Simulation summary

crystal  system  theory  remark  change in standard Gibbs free energy at 25 °C [kJ/mol]
the aqueous conversion of [Ga(C3H2O4)(H2O)4]⁺ (octahedral, singlet, ligand bound by 2 carboxyl O) to [Ga(C3H3O4)(OH)(H2O)4]⁺ (octahedral, singlet, ligand bound by 1 carboxyl O, protonated at carboxyl O)  balanced by liquid water; ligand, in any protonation state: malonate  LC-ωPBE-D3(BJ)/SMD//B3LYP-D4 with no outer waters  not checked against measurements  22.3
aqueous conversion of [Ca(OH)2(H2O)6] (distorted dodecahedral, singlet) to [Ca(OH)2(H2O)4] (octahedral, singlet)  reaction balanced with liquid water  ωB97M-V/SMD//B3LYP-D4 with no outer waters  not checked against measurements  1.6
aqueous conversion of [Fe(C3H6NO3)(H2O)4]²⁺ (octahedral, sextet, ligand bound by 1 alcohol O and 1 carboxyl O, protonated at amine N) to [Fe(C3H7NO3)(OH)(H2O)4]²⁺ (octahedral, sextet, ligand bound by 1 carboxyl O, protonated at alcohol O and amine N)  balanced by liquid water; ligand, in any protonation state: L-serinate  r²SCAN-D4/SMD//B3LYP-D4 with no outer waters  not checked against measurements  11.9
aqueous conversion of [WO2(C2H4NO2)(OH)(H2O)] (distorted octahedral, singlet, ligand bound by 1 amine N and 1 carboxyl O) to [WO2(C2H5NO2)(OH)2(H2O)] (octahedral, singlet, ligand bound by 1 carboxyl O, protonated at amine N)  balanced by liquid water; ligand, in any protonation state: glycinate  LC-ωPBE-D3(BJ)/SMD//B3LYP-D4 with no outer waters  not checked against measurements  6.2
aqueous conversion of [Fe(C6H5O7)(H2O)3] (octahedral, sextet, ligand bound by 1 alcohol O and 2 carboxyl O, protonated at carboxyl O) to [Fe(C6H6O7)(OH)(H2O)2] (octahedral, sextet, ligand bound by 1 alcohol OH and 2 carboxyl O, protonated at carboxyl O and coordinated alcohol O)  balanced by liquid water; ligand, in any protonation state: citrate  ωB97M-V/SMD//B3LYP-D4 with no outer waters  not checked against measurements  13.6
aqueous conversion of [Ru(NH2OH)2(H2O)4]³⁺ (octahedral, doublet, ligand bound by 1 O on N and 1 amine N, protonated at O on N and amine N) to [Ru(NH2OH)2(H2O)4]³⁺ (octahedral, doublet, ligand bound by 2 amine N, protonated at O on N ×2)  ligand, in any protonation state: hydroxylamine  PBE0-D3(BJ)/SMD//B3LYP-D4 with no outer waters  not checked against measurements  4.2
aqueous conversion of [Bi(NH3)5(H2O)2]³⁺ (distorted pentagonal bipyramidal, singlet) to [Bi(NH3)5(H2O)]³⁺ (octahedral, singlet)  reaction balanced with liquid water  LC-ωPBE-D3(BJ)/SMD//B3LYP-D4 with no outer waters  not checked against measurements  -8.5
the aqueous conversion of [In(HPO4)(H2O)5]⁺ (octahedral, singlet, ligand bound by 1 phosphoryl O, protonated at phosphoryl O) to [In(HPO4)(H2O)6]⁺ (pentagonal bipyramidal, singlet, ligand bound by 1 phosphoryl O, protonated at phosphoryl O)  balanced by liquid water; ligand, in any protonation state: phosphate  ωB97M-V/SMD//B3LYP-D4 with no outer waters  not checked against measurements  21.8